First-principles data

CdMg2Se2Te in No. 9 by PBEsol → Hill shear modulus 13.96 GPa, E_Hill 37.93 GPa, highest zone-center phonon frequency of the computed cell 286.1 cm^-1, enthalpy of mixing ΔH_mix from the Cc end members Mg2CdTe3 and Mg2CdSe3 13.19 meV atom⁻¹, Poisson's ratio ν_H in the Hill approximation 0.358, polycrystalline longitudinal sound velocity 3.846 km/s
ordered Ba0.5Ca0.5Ge2S5 in No. 1 by SevenNet-l3i5 (machine-learned potential) → Hill shear modulus 15.40 GPa, E_Hill 39.27 GPa, Poisson's ratio ν_H in the Hill approximation 0.275, polycrystalline longitudinal sound velocity 3.822 km/s, transverse wave speed c_T in a polycrystalline solid 2.130 km/s, θ_D from the mean sound velocity 244.4 K
AlNaSe4Si in No. 82 by HSE12 → stiffness matrix element C13 19.56 GPa, stiffness matrix element C33 26.68 GPa, stiffness matrix element C44 18.80 GPa, Poisson's ratio ν_H in the Hill approximation 0.276, polycrystalline longitudinal sound velocity 3.433 km/s, transverse wave speed c_T in a polycrystalline solid 1.909 km/s
ordered AgTa0.5Nb2.5O8 in No. 1 by PBEsol → average electron effective mass 1.58 m₀
Cd2Mg2SSe5Zn2 in No. 5 by r2SCAN-L (remark: doubtful: it includes the strain energy of another functional's geometry) → E_form -1.0 eV/atom
MoSi2-type PdTi2 in No. 139, ε_biax = -4.5% in the (100) plane, all other strains zero by HSE06 → theoretical band gap 0.0 eV
BaPt2Zn2 in No. 139, P = 1 GPa by HSE06 → mean density of states in a window of roughly ±0.2 eV centred on E_F 0.269 states/eV per atom
cubic Na3Sb in Fm-3m by HSE06 → a-axis lattice constant 7.484 Å, density ρ 3.022 g/cm3, average nearest-neighbour interatomic distance 3.241 Å, average distance between Na and its 8 nearest neighbours 3.241 Å [measured: Na3Sb (P63/mmc): density = 2.69 g/cm³ (X-ray density)]